Calculated properties

Compound, Symmetry, Case, Method, Remark, Result
amorphous Ga-Zn oxide (Ga:Zn = 1:1), -, "Ga atom (bonded to 4 O; 3.89 Å from the defect) at an O vacancy (charge 0; the missing O was bonded to 1 Ga and 3 Zn; nearest metals Zn at 1.6 Å, Zn at 1.6 Å, Zn at 1.9 Å, Ga at 2.2 Å and Ga at 3.2 Å)", LAK on r2SCAN geometries, such values missed their lab check; a learned potential made the glass, ⁷¹Ga quadrupole coupling constant (C_Q) 19.1 MHz
zircon-type ZrSiO₄, -, "N_O–V_O center, charge 0, spin 1/2, about Cs symmetry, nucleus: Si with 4 O at 1.63 to 1.65 Å, 5.54 Å from the atom with the most spin", HSE, this charge is never the stable one, atomic spin population (Voronoi partitioning) 0.003 electrons; Ns↑ − Ns↓ in the atom's PAW sphere 0.001 electrons; Np↑ − Np↓ in the atom's PAW sphere 0.001 electrons; atomic d spin population ρd (PAW sphere) 0.001 electrons
bromellite (BeO), -, "F_O center, net spin moment: 1 μB for charge -2, 0 μB for charge -3, metastable defect configuration for charge -2", r²SCAN, "it has rearranged away from the named sites; one charge is never the lowest (negative U); one vibration describes it poorly; such barriers missed their lab check, and real ones can be far lower", "classical electron-capture energy barrier from the crossing of the configuration-coordinate curves, initial charge -2 0.31 eV; Marcus electron-capture barrier, q = -2 0.15 eV"
TiN, Fm3̄m, "cleavage fracture along a (100) sheet of C_i defects, areal density of C 2.79 per nm² (1 every 4 planar primitive cells), neutral cell, cut across a 2.12 Å interlayer gap, mixed Ti/N termination on each face", r²SCAN, not checked against measurements, rigid ΔW_sep per C atom (doped minus pure crystal) -1.85 eV; σ_max of the rigid traction–separation curve 25.0 GPa; relative shift of the maximum traction from the pure-crystal value -22.1 %
NiAl, Pm3̄m, "carbon-oxygen complex with each atom occupying its own nickel vacancy in an off-centre position, CsCl-type structure, 108-site supercell", RPBE on rescaled r2SCAN geometries, "not checked against measurements; the lone C has another site of nearly the same energy; may include binding to the vacancies beside the guests; the two sharing one site, which wasn't tried, may be lower; only an order of magnitude, with no vibrational entropy", "log₁₀ Keq for the pairing reaction X + Y ⇌ XY at 100 °C (dilute limit, concentrations normalized per host atom) 16.0; log₁₀ Keq for the pairing reaction X + Y ⇌ XY at 400 °C (dilute limit, concentrations normalized per host atom) 8.6"
OH adsorbed on Ir(111) precovered with 1.9 hfac per nm², -, "1.61 nm² cell, hfac: hexafluoroacetylacetonate", optB88-vdW//rev-vdW-DF2, "the same calculation in rev-vdW-DF2 missed its lab check on clean surfaces; the layer rearranges into a higher form than its reference, and a lower one may exist; the clean surface's cell may differ in width", ΔE_ads relative to the clean surface (positive = weaker adsorption) -0.07 eV
hydroxylated α-Al₂O₃(0001) (15.3 bridging OH/nm²), -, "surface O atom (bonded to H and Al, and to Ta of the adsorbate; donating 2 H bonds to O; 0.3 Å above the adsorbate-free surface's top heavy atom) beside intact adsorbed Ta(OEt)5, surface concentration Γ = 0.73 nm⁻²", r2SCAN on r2SCAN+rVV10 geometries, -, Bader atomic charge q(O) in the electronic ground state -1.46 e; Bader charge of O with the core hole (hole charge included) -0.91 e
ordered Mg₀.₅Zn₀.₅Se, P4̄m2, "S_Se center, atomically ordered alloy", DD-RSH-CAM, a charge may not be stable, (2+/0) charge transition level above the VBM 0.07 eV; (2+/0) charge transition level below the CBM 3.68 eV
pristine niobium (100) surface, -, "recoil ejection of Nb from the surface, outward normal kick, outermost Nb site with 9 Nb-Nb bonds to the surface, 0.87 nm² surface cell at 0 K", r2SCAN+rVV10 on r2SCAN geometries, the same calculation in r2SCAN missed its lab check on differences between elements' cohesive energies, "unrelaxed binding energy of Nb (cost of removal as a neutral atom, all atoms fixed) 7.34 eV"
wurtzite AlN, -, "Ta_Al center, charge 0, spin 1, about C3v symmetry, nucleus: Al with 4 N at 1.87 to 1.91 Å, 3.31 Å from the atom with the most spin, mean of 3 alike", r2SCAN on HSE06 geometries, the isotropic part lacks core polarization, ²⁷Al isotropic hyperfine coupling constant 8.00 MHz; ²⁷Al anisotropic hyperfine constant b (A∥ = a + 2b) 0.58 MHz
cubic La₂O₃, -, "Pt_La center, substitutional on Wyckoff letter d (multiplicity 24), surrounded by 6 oxygen atoms averaging 2.45 Å away", HSE, -, "nearest-neighbour Pt–O distance, charge state 0 1.97 angstrom; distance of the Pt atom from the lattice site, charge 0 0.87 angstrom; nearest-neighbour Pt–O distance, charge state -1 2.07 angstrom; distance of the Pt atom from the lattice site, charge -1 1.08 angstrom; nearest-neighbour Pt–O distance, charge state -3 1.99 angstrom; distance of the Pt atom from the lattice site, charge -3 1.77 angstrom"
pristine (111) facet of Pt, -, "ordered monolayer of the phosphonic acid C6H2F5O3P (R-PO(OH)2 → RPO3H* + ½ H2, R = pentafluorophenyl), 4.28 molecules per square nanometre, with 2 in the computational cell", optB88-vdW on rev-vdW-DF2 geometries, not checked against measurements; noisy by about 0.05 eV, substrate workfunction (WF) before SAM deposition 5.99 eV